Q: What does r2SCAN meta-GGA give for an O atom (bonded to 1 In and 2 Zn; 3.63 Å from the defect) at an O vacancy (charge 0; the missing O was bonded to 2 Ga and 1 Zn; nearest metals Ga at 1.7 Å, Ga at 1.8 Å, Zn at 1.9 Å, Zn at 2.9 Å and Zn at 3.6 Å) in reduced-density amorphous InGaZnO₄ (ρ = 5.24 g cm⁻³) (remark: not checked against measurements; a learned potential made the glass; with the core hole its sign may differ)?
A: The initial-state O 1s core-level binding energy shift relative to the O average in the defect-free film is -0.78 eV and the initial-state contribution to the O 1s binding energy shift, referenced to the same atom with no defect present is -0.18 eV.